First-principles data

| Crystal | Symmetry | System | Method | Remark | Result |
|---|---|---|---|---|---|
| ordered Zr0.5Ti0.5O2 | Pmn21, no. 31 | -1% (001) biaxial strain | DFT-PBE | doubtful | mh* (harmonic average over directions) 3.553 m_e |
| AlGaO3 | Cm, no. 8 | under uniaxial strain of +1.6% in the [001] direction | DFT-PBEsol | - | cell volume per atom 10.0 Å³/atom |